{"compound": "FeSiB", "space_group": "No. 63", "method": "DFT (r2SCAN)", "ratio of the two largest principal plasma energies (smaller/larger)": 0.96, "total solar absorptance of a smooth, flat surface [%]": 46, "T_vis (daylight, 200 nm thick film) [%]": 0.00, "−ε′/ε″ (555 nm)": 0.00, "optical reflectivity at a wavelength of 555 nm [%]": 44, "reflectance difference between polarizations at 555 nm [points]": 5}
{"compound": "telluronevskite (Bi3TeSe2)", "space_group": "No. 164", "method": "HSE06, intrinsic part, bands filled at 300 K", "spin Hall conductivity (HSE06) [ħ/e S/cm]": 105, "HSE06 spin Hall conductivity with spin polarization parallel to the spin current [ħ/e S/cm]": 151}
{"compound": "ThY3As4", "space_group": "No. 65", "method": "DFT (r2SCAN)", "K_0 [GPa]": 88}
{"compound": "Cu3BiO6", "space_group": "No. 65", "method": "DFT (r2SCAN)", "net magnetization [μ_B/atom]": 0.4}
{"compound": "AlYN2", "space_group": "No. 26", "method": "a thermal average over PBEsol's bands (fitted to HSE06's)", "conduction-band conductivity mass m*_σ based on HSE06 band energies [m_0]": 0.331}
{"compound": "Fe3Li2F8", "space_group": "No. 212", "system": "temperature: 300, grain: 20", "method": "r²SCAN+U", "remark": "without scattering by spins", "largest eigenvalue of κ_lat (r2SCAN+U, phonon BTE, T = 300 K) [W m-1 K-1]": 2.87, "r2SCAN+U BTE mean phonon thermal conductivity at 300 K neglecting phonon-isotope scattering [W m-1 K-1]": 2.87, "lattice thermal conductivity along the a axis at 300 K from the Boltzmann transport equation with r2SCAN+U [W m-1 K-1]": 2.87, "κ_lat,b (300 K, BTE, r²SCAN+U) [W m-1 K-1]": 2.87, "c-axis lattice thermal conductivity at 300 K from the Boltzmann transport equation with r2SCAN+U [W m-1 K-1]": 2.87}
{"compound": "Nb2Te2S", "space_group": "No. 11", "method": "DFT (PBEsol)", "logarithmically averaged phonon energy ħω_log including SOC [meV]": 14.8, "clean-limit London penetration depth with spin-orbit coupling [nm]": 117, "ξ_clean (incl. spin-orbit coupling) [nm]": 443, "λ_ep⟨(ħω)²⟩ including spin–orbit effects [meV²]": 180}
{"compound": "HfZrO4 (hafnium zirconate)", "space_group": "No. 4", "method": "DFT (r2SCAN)", "formation energy [eV atom⁻¹]": -3.8}